{"compound": "hexagonal BN(0001) on a triclinic HfZrO4(101) [baddeleyite (-101)] substrate", "method": "r2SCAN+rVV10", "work of separation [J/m²]": 0.530, "shortest distance across [Å]": 1.52, "interface dipole [eV]": 0.644}
{"compound": "BaSnO3(110) on an InGaAs2(100) [zincblende (110)] substrate, fit 2", "method": "r2SCAN+rVV10", "work of separation [J/m²]": 1.37, "shortest distance across [Å]": 1.93, "interface dipole [eV]": -0.777}
{"compound": "Cu3TaS4(110) on a SrTiO3(110) substrate, fit 2", "method": "r2SCAN+rVV10", "work of separation [J/m²]": 0.939, "shortest distance across [Å]": 1.91, "interface dipole [eV]": 2.40}
{"compound": "TiO2(101) [I41/amd] on a trigonal La2O3(0001) substrate", "method": "r2SCAN+rVV10", "work of separation [J/m²]": 1.71, "shortest distance across [Å]": 1.82, "interface dipole [eV]": 1.66}